InAl7N8 [No. 8], oxygen at an interstitial site (O_i), alloy with ordered site occupancies
functional: r2SCAN with HSE06 band edges
remark: a lower state may be missing; the host's gap may be too narrow
(+/0) charge transition level above the VBM: 1.08 eV
(0/2-) charge transition level below the CBM: 1.45 eV

zinc-blende GaAs [F-43m], Ga on As's site next to interstitial H, in its lowest form at each charge
functional: DD-r2SCAN
remark: the spin is unsure
(+/0) charge transition level above the VBM: 0.11 eV
∂(ε(+1/0) − E_VBM)/∂P: -20 meV/GPa
pressure coefficient of the energy separation from the (+1/0) level up to the CBM: 133 meV/GPa

stibnite antimony trisulfide [No. 62], fluorine at an interstitial site (F_i)
functional: DD-RSH-CAM
remark: a lower state may be missing; an unsure finite-size correction; the guest may have taken a host atom's site; this method missed its lab check
(5+/+) charge transition level above the VBM: 0.50 eV
(5+/+) charge transition level below the CBM: 1.31 eV

zirconium silicate (ZrSiO4) [No. 141], platinum at an interstitial site (Pt_i)
functional: G0W0 from r2SCAN + r2SCAN relaxation energies
remark: a lower state may be missing; spin-orbit coupling matters here, and is left out; less sure for a partly filled d or f shell; the host's gap may be too narrow; not converged with the cell's size; not checked against measurements
(0/2-) charge transition level above the VBM: 5.33 eV

rutile tin dioxide [No. 136], substitutional platinum on the tin site (Pt_Sn), most favourable atomic arrangement for each defect charge
functional: DFT (r2SCAN)
remark: not checked against measurements
(+/0) charge transition level above the VBM: 0.33 eV
∂(ε(+1/0) − E_VBM)/∂P: 6 meV/GPa
pressure coefficient of the energy separation from the (+1/0) level up to the CBM: 47 meV/GPa

monoclinic hafnium oxide [No. 14], substitutional titanium on the hafnium site next to substitutional calcium on the hafnium site (Ti_Hf–Ca_Hf), most favourable atomic arrangement for each defect charge
functional: hybrid DFT (HSE06)
remark: the pair may not be bound; its two charges lie on unlike sites or axes; not checked against measurements
(2-/3-) charge transition level above the VBM: 4.38 eV
∂(ε(-2/-3) − E_VBM)/∂P: 23 meV/GPa
pressure coefficient of the energy separation from the (-2/-3) level up to the CBM: -22 meV/GPa

wurtzite AlN [P63mc], Sr on Al's site, net spin 1 μB at charge 0 and 0 μB at charge -1
functional: HISS
remark: this method missed its lab check
acceptor ionization energy (0/-): 1.75 eV
(0/-) charge transition level below the CBM: 4.87 eV

diamond-cubic Ge [Fd-3m], Al on Ge's site next to a vacancy of Ge, in its lowest form at each charge
functional: DFT (r2SCAN)
(2-/3-) charge transition level above the VBM: 0.27 eV
∂(ε(-2/-3) − E_VBM)/∂P: 11 meV/GPa
pressure coefficient of the energy separation from the (-2/-3) level up to the CBM: 36 meV/GPa

silicon (Si), carbon at an interstitial site next to a substitutional gold atom (C_i–Au_Si), total spin moment of 0 μB in the -1 charge state and 1 μB in the -2 charge state
functional: hybrid DFT (HSE06)
remark: the same atoms are lower as another defect; the spin is unsure; may be a broken-symmetry spin state
(-/2-) charge transition level above the VBM: 1.05 eV
(-/2-) charge transition level below the CBM: 0.09 eV

4H-SiC [P63mc], vanadium (V, which isn't a vacancy) on Si's site next to a vacancy of Si, on the hexagonal site of Si and the quasi-cubic site of Si, net spin 1 μB at charge 0 and 2 μB at charge -1
functional: DD-r2SCAN
remark: the same atoms are lower as another defect; the spin is unsure; may be a broken-symmetry spin state
acceptor ionization energy (0/-): 1.78 eV
(0/-) charge transition level below the CBM: 1.73 eV

zinc orthostannate (Zn2SnO4) [No. 91], substitutional sodium on the zinc site (Na_Zn), 4a site, CN = 6 (O), d_avg = 2.12 Å
functional: hybrid DFT (HSE06)
remark: a lower state may be missing; a charge may not be stable; the host's gap may be too narrow; not checked against measurements
acceptor ionization energy (0/-): 0.53 eV
(0/-) charge transition level below the CBM: 2.78 eV

alpha-gallium oxide [No. 167], substitutional rhenium on the gallium site (Re_Ga)
functional: DD-RSH-CAM
remark: spin-orbit coupling matters here, and is left out; less sure for a partly filled d or f shell; the host's gap may be too wide
(+/0) charge transition level above the VBM: 5.56 eV
donor ionization energy (+/0): 0.33 eV

alpha-Al2O3 [R-3c], F on O's site next to interstitial H, net spin 1 μB at charge +1 and 0 μB at charge 0
functional: DFT (r2SCAN)
remark: one charge is never the lowest (negative U); this method missed its lab check
(+/0) charge transition level above the VBM: 3.24 eV
donor ionization energy (+/0): 3.91 eV

HZO (HfZrO4) [No. 2], substitutional lithium on the hafnium site (Li_Hf), alloy with ordered site occupancies
functional: hybrid DFT (HSE06)
remark: the host's gap may be too narrow
(-/3-) charge transition level above the VBM: 1.71 eV
(-/3-) charge transition level below the CBM: 3.74 eV

zincblende zinc sulfide, substitutional nickel on the zinc site (Ni_Zn)
functional: hybrid DFT (HSE06)
remark: less sure for a partly filled d or f shell; the host's gap may be too narrow; this method missed its lab check
acceptor ionization energy (0/-): 2.29 eV
(0/-) charge transition level below the CBM: 1.09 eV
expt.: ZnS (phase not stated): defect level above the valence band 2.46 eV (for Ni, acceptor (-/0), substitutional on cation site), defect level above the valence band 2.48 eV (for Ni, single acceptor (0/-))

α-quartz GeO2 [P3121], Al on Ge's site next to F on O's site, in its lowest form at each charge
functional: HSEsol
remark: its two charges lie on unlike sites or axes; not checked against measurements
(+/0) charge transition level above the VBM: 0.53 eV
∂(ε(+1/0) − E_VBM)/∂P: 24 meV/GPa
pressure coefficient of the energy separation from the (+1/0) level up to the CBM: 21 meV/GPa

cubic yttrium oxide, substitutional nickel on the yttrium site (Ni_Y), Y site in a shell of 6 O, mean radius 2.28 Å, charge states +2 and +1 with net moments of 1 μB and 0 μB respectively, the +2 state being metastable
functional: hybrid DFT (HSE06)
remark: the same atoms are lower as another defect; the host itself traps this carrier about as well
(2+/+) charge transition level above the VBM: 0.26 eV
(2+/+) charge transition level below the CBM: 5.40 eV

GaAlSb2 [No. 115], substitutional silver on the aluminum site (Ag_Al), alloy with ordered site occupancies
functional: DD-RSH-CAM
remark: spin-orbit coupling matters here, and is left out; may be too deep; less sure for a partly filled d or f shell
(-/2-) charge transition level above the VBM: 0.57 eV
(-/2-) charge transition level below the CBM: 0.59 eV

cubic scandium oxide, vacancy on the scandium sublattice next to substitutional aluminum on the scandium site (V_Sc–Al_Sc), most favourable atomic arrangement for each defect charge
functional: hybrid DFT (HSE06)
remark: the pair may not be bound; its two charges lie on unlike sites or axes; not checked against measurements
(0/3-) charge transition level above the VBM: 1.98 eV
∂(ε(0/-3) − E_VBM)/∂P: 14 meV/GPa
pressure coefficient of the energy separation from the (0/-3) level up to the CBM: -6 meV/GPa

an extra Ir atom in amorphous InGaZnO4, mean over cells' lowest sites
functional: PBEsol on r2SCAN geometries
remark: not checked against measurements; a learned potential made the glass; charge or spin leaves the guest in some cells; a charge between them is left out, as it didn't stay on the guest; inside a band
(3+/-) charge transition level above the VBM: 1.24 eV

GaAl3P4 [No. 215], silicon at an interstitial site (Si_i), alloy with ordered site occupancies
functional: DD-RSH-CAM
remark: a lower state may be missing; a charge may not be stable; this method missed its lab check
(2+/+) charge transition level above the VBM: 1.38 eV
(2+/+) charge transition level below the CBM: 1.09 eV
(+/0) charge transition level above the VBM: 1.45 eV
donor ionization energy (+/0): 1.02 eV
acceptor ionization energy (0/-): 2.34 eV
(0/-) charge transition level below the CBM: 0.12 eV

an extra Y atom in amorphous SiO2 with one OH group to six Si, mean over cells' lowest sites
functional: r2SCAN+rVV10 on r2SCAN geometries
remark: not checked against measurements; the glass is a bond-switching model
(3+/+) charge transition level above the VBM: 1.65 eV
(+/0) charge transition level above the VBM: 5.24 eV

indium phosphide (InP), substitutional tantalum on the indium site (Ta_In), most favourable atomic arrangement for each defect charge
functional: DD-r2SCAN
(2+/+) charge transition level above the VBM: 0.56 eV
∂(ε(+2/+1) − E_VBM)/∂P: -22 meV/GPa
pressure coefficient of the energy separation from the (+2/+1) level up to the CBM: 110 meV/GPa

alpha-calcium fluoride, substitutional niobium on the calcium site (Nb_Ca)
functional: r2SCAN with HSE06 band edges
remark: less sure for a partly filled d or f shell; an unsure finite-size correction; the host's gap may be too narrow
(3+/2+) charge transition level above the VBM: 3.51 eV
(3+/2+) charge transition level below the CBM: 5.94 eV

monoclinic zirconia, substitutional phosphorus on the oxygen site (P_O), Wyckoff position 4e, coordinated by 3 Zr and 1 O at an average distance of 2.21 Å
functional: r2SCAN with HSE06 band edges
remark: an unsure finite-size correction; the host's gap may be too narrow; this method missed its lab check
(7+/5+) charge transition level above the VBM: 2.07 eV
(7+/5+) charge transition level below the CBM: 3.13 eV

ZnTe [F-43m], interstitial As
functional: r2SCAN+rVV10 with HSE06 band edges + a polaron self-interaction correction
remark: a lower state may be missing; spin-orbit coupling matters here, and is left out; may be too deep; a charge may not be stable
(+/0) charge transition level above the VBM: 0.98 eV
donor ionization energy (+/0): 1.34 eV
acceptor ionization energy (0/-): 1.17 eV
(0/-) charge transition level below the CBM: 1.16 eV

OH on Se's site in free-standing monolayer GeSe (puckered)
functional: r2SCAN+rVV10 + SOC
remark: one charge is never the lowest in HSE06 (negative U); such values missed their lab check
(+/0) charge transition level above the VBM: 0.62 eV
donor ionization energy (+/0): 0.95 eV
(+1/0) charge transition level relative to the vacuum level: -4.35 eV
acceptor ionization energy (0/-): 0.58 eV
(0/-) charge transition level below the CBM: 0.99 eV
(0/-1) charge transition level relative to the vacuum level: -4.39 eV

CH2 substituting for Te in freestanding monolayer 2H-MoTe2
functional: r2SCAN+rVV10 + SOC
remark: such values missed their lab check
acceptor ionization energy (0/-): 1.12 eV
(0/-) charge transition level below the CBM: -0.08 eV
(0/-1) charge transition level relative to the vacuum level: -3.83 eV

bixbyite indium oxide [No. 206], substitutional silver on the indium site (Ag_In), In site with 6 O ligands, mean bond length 2.19 Å, net spin moment 0 μB when the charge is 0 and 1 μB when it is -1
functional: HISS
remark: this method missed its lab check
acceptor ionization energy (0/-): 2.15 eV
(0/-) charge transition level below the CBM: 1.40 eV

3R-MoS2 [R3m], Rh on Mo's site
functional: DD-RSH-CAM
remark: less sure for a partly filled d or f shell; a charge may not be stable
(-/2-) charge transition level above the VBM: 1.12 eV
(-/2-) charge transition level below the CBM: 0.20 eV

cubic boron arsenide [No. 216], substitutional gold on the boron site (Au_B)
functional: r2SCAN with HSE06 band edges
remark: spin-orbit coupling matters here, and is left out; less sure for a partly filled d or f shell
(+/0) charge transition level above the VBM: 0.48 eV
donor ionization energy (+/0): 1.35 eV
acceptor ionization energy (0/-): 1.03 eV
(0/-) charge transition level below the CBM: 0.80 eV

MgZn7Se8 [No. 216], substitutional iron on the zinc site (Fe_Zn), ordered alloy, 24g site, CN = 4 (Se), mean bond 2.46 Å
functional: r2SCAN with HSE06 band edges
remark: less sure for a partly filled d or f shell; the host's gap may be too narrow; this method missed its lab check
(+/0) charge transition level above the VBM: 0.83 eV
donor ionization energy (+/0): 1.67 eV